First-principles data

Within rev-vdW-DF2, two-layer InSe in parallel orientation (lower layer AbbA, upper layer BccB) (at -2% biaxial strain, sites lettered from the bottom, anions in capitals) (remark: not checked against measurements) is found to have a change in electrostatic potential from the bottom vacuum to the top vacuum of -15.4 mV, a rigid-layer shear (C) mode frequency of 12.3 cm-1, a layer-breathing mode (LBM) frequency for rigid layers of 22.7 cm-1 and a mean on-site electrostatic potential of the top layer with respect to that of the bottom layer of -15.1 mV.

Within LDA, Hf0.5Zr0.5O2:Gd,F (antipolar Pbca, Gd = 6.25% of cations, F = 3.12% of anions) (stress-free, one quasi-random Hf15Zr15Gd2O62F2 cell) (remark: not checked against measurements) is found to have a pseudocubic lattice parameter, shortest axis of 4.990 Å, an intermediate pseudocubic lattice parameter of 5.045 Å and a largest of the three pseudocubic cell lengths of 5.213 Å.

Within r2SCAN+rVV10, polar orthorhombic Hf0.5Zr0.5O2 (space group Pca2₁) ((001) film at -1% biaxial strain, one quasi-random Hf16Zr16O64 cell) is found to have a volume per cation of 33.04 Å³, a ⟨δ_polar⟩ of the anions from fluorite sites of 0.295 Å and a half the trace of the in-plane stress tensor (tensile positive) of -5.0 GPa.

Within PBEsol, a single molybdenum atom on the (100) face of tungsten (remark: the same calculation in r2SCAN+rVV10 missed its lab check on metal adatoms) is found to have an E_ads (vs. isolated atom, negative = bound) of -7.186 eV.